Simulation summary

CCSD(T)//ωB97X-D3(BJ) predicts that the dissociation of GeHFCl2 into GeFCl2 and H in the gas phase (remark: not checked against measurements) has a D_0 of 3.50 eV.
r²SCAN+rVV10 predicts that polar o-ZrO2 co-doped on the cation sublattice with Gd (12.5%) and Nb (12.5%) (zero stress, one Zr24Gd4Nb4O64 SQS supercell, coherent switching, oxygen moving across the cation planes, Pbcm pathway) (remark: this method missed its lab check; real films switch at far lower fields) has a theoretical intrinsic coercivity from the steepest slope of the polarization-reversal path, forward of 12.4 MV/cm and an Ec (intrinsic, max. path slope, backward) of 12.8 MV/cm.
r²SCAN-D4//ωB97X-D3(BJ) gives the gas-phase dissociative electron attachment e⁻ + Zr(NEtMe)3 → Zr(NEtMe)2⁻ + NEtMe (remark: not checked against measurements) a minimum energy thermochemically required for the reaction at 0 K of 3.31 eV.
ωB97M-V//r²SCAN+rVV10 gives BuSH adsorbed on amorphous Si2N2O with 1.7 NH2, 3.4 OH and 3.4 NH per nm² (associative (non-dissociative) adsorption at 0.85 nm⁻²) (remark: not checked against measurements; one small patch, and a learned potential made the glass; the surface is metastable, as it has a lower form) an adsorption energy (negative if bound) of -0.72 eV.
r²SCAN on r²SCAN+rVV10 geometries predicts that an O atom (in Cl3HMoO; bonded to H and Mo; accepting an H bond from O, donating an H bond to O) of the adsorbed product of the step O-MoCl4* + H2O → O-MoCl3(OH)* + HCl (earlier: MoCl5 binds at O-H and loses Cl as HCl) on (101)-oriented α-cristobalite SiO2 with a single-silanol surface concentration of 4.9 × 10¹⁴ cm⁻² (at a coverage of 0.61/nm²) (remark: the product may have lower forms) has a ground-state Bader charge of O of -1.13 e, a Q_Bader of O (final state, incl. core-hole charge) of -0.75 e and a Bader electrons gained by the adsorbate upon core-hole creation (overestimates the charge transfer) of 0.22.
r²SCAN+rVV10 gives the reaction Zr(NMe2)4 → Zr(NMe2)3* + NMe2* (Zr(NMe2)4 = tetrakis(dimethylamido)zirconium) on clean Mo(110) (in-plane cell area 1.12 nm²) (remark: not checked against measurements) a ΔE, separated reactants → adsorbed products of -4.02 eV.
r²SCAN on r²SCAN+rVV10 geometries gives an N atom (in Cl4H2NSi2; bonded to 2 H and Si; donating an H bond to N) of the adsorbed product of the step N-Si(SiCl3)Cl2* + NH3 → N-Si(SiCl3)Cl(NH2)* + HCl (earlier: Si2Cl6 binds at N-H and loses Cl as HCl; SiCl3 = trichlorosilyl) on (0001) surface of β-Si3N4 with NH2 and NH coverages of 6.0 and 6.0 nm⁻² (at a coverage of 0.67/nm²) (remark: the product may have lower forms) a ground-state Bader charge of N of -1.69 e, a Q_Bader of N (final state, incl. core-hole charge) of -1.44 e and a Bader electrons gained by the adsorbate upon core-hole creation (overestimates the charge transfer) of 0.15.
LAK on r²SCAN geometries predicts that an O atom (bonded to 4 In; 2.80 Å from the defect) at an O vacancy holding two H (charge +2; as one H on metal and a hydroxyl; the missing O was bonded to 2 In, 1 Ga and 1 Zn; nearest metals In at 2.1 Å, Zn at 2.2 Å, In at 2.2 Å, Ga at 2.4 Å and Ga at 3.7 Å) in a-InGaZnO (In:Ga:Zn = 10:1:1) (remark: such values missed their lab check; a learned potential made the glass) has a NQCC C_Q for ¹⁷O of 2.62 MHz.